| formula | symmetry | system | method | remark | result |
|---|---|---|---|---|---|
| bare monoclinic ZrO2(-111) | - | N atom (bonded to 2 C and Hf; one of 2 alike) of intact adsorbed Hf(NMe2)4, coverage 0.75 per nm² | PBEsol ΔSCF on r2SCAN+rVV10 geometries | its lab check passed, but had no case like this | N 1s BE (vs. E_vac of the adsorbate-free surface, one-point calibration to experiment) 402.46 eV |
| atomic oxygen bound to Mo(110) in the presence of 2.3 preadsorbed Cp ligands per nm² | - | A = 1.75 nm² | rev-vdW-DF2 | this method missed its lab check on clean surfaces | formation energy referenced to gas-phase H2O and H2 -1.87 eV |
| bare Ru(0001) versus amorphous SiO2 with 4.1 OH per nm² | - | initial uptake of bis(ethylcyclopentadienyl)ruthenium after the inhibitor acetic acid (100 Pa; a full layer wherever it stays), precursor at 10 Pa | transition-state theory on optB88-vdW//r2SCAN+rVV10 (no better than guessing on published processes) | r2SCAN+rVV10 missed its lab check on sticking probabilities; first steps on ideal surfaces, not a film's selectivity; one patch of a glass that a learned potential made; the slab has a lower form; this approach missed its lab check on selectivity; uptake on Ru(0001) is rough | log10 of the ratio of the uptake rate on Ru(0001) to that on SiO2 at 150 °C -13.7 |
| isolated slab with 6 metal-atom layers built from bulk ferroelectric Pca21 HfO2 in the (001) orientation | - | [001] polar axis, 1×2 in-plane cell, 2 × (OH⁻ added to the positive side, H⁺ to the negative side), 1 × Hf→Be substitution and 1 × O vacancy in each 52 Å² cell, dopants at mid-thickness | LDA on r2SCAN+rVV10 geometries | not checked against measurements; the doped film is only metastable | solution energy (taking up wurtzite BeO and giving off monoclinic HfO2) 2.219 eV per Be |
| gas-phase reaction SiH3SiH⁻ → Si(SiH3)⁻ + H | - | - | ωB97M-V//ωB97X-D3(BJ) | not checked against measurements | 0 K dissociation energy 3.11 eV |
| SiCl4 adsorbed on graphite(0001) | - | 0.77 intact molecules per nm² | r2SCAN+rVV10 | - | Bader net charge on the adsorbed molecule or its fragments 0.00 e; change in surface work function due to the adsorbate 0.01 eV |
| clean Ir(111) surface | - | surface Ir atom (bonded to 9 Ir, and to Cl and W of the adsorbate; 0.2 Å above the adsorbate-free surface's top heavy atom; one of 2 alike) beside reacted WCl6 (split into Cl5W (on Ir) and Cl (on Ir)), 0.98 nm⁻² coverage | r2SCAN+rVV10 | other products may be lower | shortest Ir–Ir bond 2.67 Å; length of the longest iridium–iridium bond 2.81 Å; Ir(surface)-Cl(adsorbate) bond distance 2.42 Å; Ir(surface)-W(adsorbate) bond distance 2.73 Å |
| diamond cubic silicon | Fd-3m, no. 227 | In(Si)–C(i) complex, charge 0, spin 1/2, about Cs symmetry, nucleus: Si with 4 Si at 2.33 to 2.36 Å, 3.16 Å from the atom with the most spin, mean of 2 alike | r2SCAN on HSE06 geometries | sensitive to the k-mesh | net spin within the atom's Voronoi cell 0.036 electrons |
| amorphous InZnO_x (In/Zn = 1/2) | - | Zn atom (bonded to 5 O; 3.29 Å from the defect) at interstitial H (charge -1; as H on metal; nearest metals Zn at 1.6 Å, In at 2.0 Å, Zn at 2.3 Å, Zn at 2.8 Å and In at 3.3 Å) | LAK on r2SCAN geometries | such values missed their lab check; a learned potential made the glass; usually not the lowest form at this charge | ⁶⁷Zn C_Q 12.7 MHz |
| interstitial H near the interface of SiO2 with the polar 4H-SiC faces, (0001) and (000-1) | - | 1.1 Å into the amorphous SiO2 from interface 2, the C face, (000-1), of 4H-SiC against SiO2, bonded to 1 O at charge +1, bonded to 1 O at charge -1, Fermi level at the VBM of 4H-SiC, against H2 molecules | HSE06 | one site in one model; probably a metastable form; not checked against measurements | E_f (q = 0) 1.68 eV |
| orthorhombic titanium disilicide | Fddd, no. 70 | V_Ti-V_Si divacancy, a < b < c | RPBE + transition-state theory with r2SCAN vibrations | the same calculation in r2SCAN missed its lab check on diffusion in compounds; a lower path may exist | log10 D_d ∥ a (defect diffusivity in cm²/s, T = 300 °C) -15.2 |
| SiH2 adsorbed on the clean RuAl(110) surface | - | 1.00 intact molecules per nm² | rev-vdW-DF2 | at best metastable, as a reacted form is lower in r2SCAN+rVV10 | shortest Si-Ru bond length between adsorbate and surface 2.41 Å |
| bare W(110) versus amorphous Si3N4 with 4.3 NH2 and 4.3 NH per nm² | - | initial uptake of tetrakis(dimethylamido)hafnium after the inhibitor thiophene (100 Pa; a layer with a one-molecule gap in each cell wherever it stays), precursor at 10 Pa | transition-state theory on r2SCAN+rVV10 (no better than guessing on published processes) | this method missed its lab check on sticking probabilities; first steps on ideal surfaces, not a film's selectivity; one patch of a glass that a learned potential made; the slab has a lower form; this approach missed its lab check on selectivity; uptake on W(110) is rough | log10 of the ratio of the uptake rate on W(110) to that on Si3N4 at 150 °C -3.3; log10 of the ratio of the uptake rate on W(110) to that on Si3N4 at 250 °C -3.0; log10 of the ratio of the uptake rate on W(110) to that on Si3N4 at 350 °C -2.6 |
| cubic hafnium carbide | Fm-3m, no. 225 | - | r2SCAN | - | bulk modulus from uniform scaling of the cell at fixed fractional coordinates 252 GPa |
| C40 molybdenum disilicide | - | As(Si) | HSE06 + a hydrogenic model with r2SCAN's band mass | an unsure finite-size correction; this method missed its lab check | ε(1+/0) − E_v 0.54 eV; E_c − ε(1+/0) 0.00 eV |
| parallel-stacked BN bilayer with the top-layer anions directly above the bottom-layer cations | - | compressive normal stress of 0.5 GPa across the layers, letters run bottom to top, capital letters denote anions | HSE06 on r2SCAN+rVV10 geometries | not checked against measurements; the conduction edge is a shallow state that may depend on the vacuum's width | Γ-valley conduction band edge E_c relative to the vacuum level on the upper side -0.744 eV; layer-projected weight of the conduction band minimum (CBM) on layer 1 from the bottom 42 %; layer-projected weight of the conduction band minimum (CBM) on layer 2 from the bottom 58 % |
| aqueous cleavage of the Ge-Ge bond of GeH2(GeH3)-GeH3 (a cluster model of germanium) by F⁻ with NH4⁺ | - | with 3 extra waters treated explicitly, 1 mol L⁻¹ preassembled etchant, direct pathway involving no adduct | PBE0-D3(BJ)/SMD//B3LYP-D4 | this method missed its lab check | Gibbs free energy of association of the separated reactants into the reactant complex at 25 °C 21.1 kJ mol⁻¹; Gibbs energy of the first intermediate relative to the separated reactants (with the bond broken and a new group on the center, 25 °C) 140.8 kJ/mol; second-intermediate free energy referenced to the free reactants (bond broken, entering group bonded to the centre, 25 °C) 146.0 kJ mol⁻¹; ΔG(TS3, H transfer) vs. separated reactants at 25 °C 157.8 kJ mol⁻¹; G(product complex) − G(separated reactants) at 25 °C 82.3 kJ mol⁻¹ |
| gaseous Al(CH3CH(CH2)CH3)3 | - | - | PBE0-D3(BJ) | - | electric dipole moment 0.19 D; HOMO level -6.90 eV; calculated HOMO-LUMO gap (E_LUMO − E_HOMO) 6.52 eV; zero-point vibrational energy 953.1 kJ mol⁻¹; entropy S°(T) at T = 298 K 572 J/(mol K) |
| monoclinic hafnium oxide | - | B(i), charge -2, spin 1/2, about C1 symmetry, nucleus: Hf with 7 O at 2.02 to 2.40 Å and 1 B at 2.66 Å, 2.66 Å from the atom with the most spin | HSE06 | hardly checked against measurements for such a metal; this charge is never the stable one; the orbital term is left out, and may be large; the isotropic part lacks core polarization | isotropic hyperfine coupling constant of ¹⁷⁷Hf 30.6 MHz; axial hyperfine constant b of hafnium-177 with A∥ = a + 2b 2.06 MHz |
| gas-phase dissociative ionization e⁻ + MgCp(SH) → MgCp⁺ + SH + 2 e⁻ | - | - | CCSD(T)//ωB97X-D3(BJ) | not checked against measurements | 0 K thermochemical limit for the reaction 10.22 eV |
| amorphous In-Ga-Zn oxide (In:Ga:Zn = 2:1:1) | - | Zn atom (bonded to 4 O; 3.49 Å from the defect) at an O vacancy holding one H (charge +1; as H on metal; the missing O was bonded to 2 In and 2 Zn; nearest metals Zn at 1.8 Å, Zn at 2.0 Å, In at 2.3 Å, In at 2.6 Å and Ga at 3.4 Å) | HSE06 on r2SCAN geometries | such values missed their lab check; a learned potential made the glass | ⁶⁷Zn C_Q 12.6 MHz |
| H out-diffusion at the W(110) surface | - | H areal density 1.8 × 10¹⁴ cm⁻², depth 2.15–4.3 Å → 0–2.15 Å, lowest-energy subsurface site in each range, w/o tunneling | r2SCAN+rVV10 + harmonic transition-state theory on rescaled rev-vdW-DF2 geometries and vibrations | - | log10 of the rate coefficient in 1/s at 200 °C 8.7; log10 of the rate coefficient in 1/s at 300 °C 9.5; log10 of the rate coefficient in 1/s at 400 °C 10.1 |
| wurtzite aluminum nitride | - | V(N), charge +2, spin 1/2, about C3v symmetry, nucleus: N with 4 Al at 1.84 to 1.91 Å, 1.84 Å from the atom with the most spin, mean of 3 alike | HSE06 | - | ¹⁴N isotropic hyperfine coupling constant 5.25 MHz; axial part b of the ¹⁴N hyperfine interaction (A∥ = a_iso + 2b) 1.68 MHz; ¹⁴N quadrupole coupling constant e²qQ/h 0.46 MHz; EFG asymmetry (V_xx − V_yy)/V_zz 0.17; net spin within the atom's Voronoi cell 0.031 electrons; spin-up minus spin-down s occupation in the atom's PAW sphere 0.002 electrons |
| yttrium aluminum garnet (YAG) | - | Zn(i) | HSE06 | - | shortest Zn–O bond length, q = +2 1.81 Å; shortest Zn–O bond length, q = 0 1.95 Å |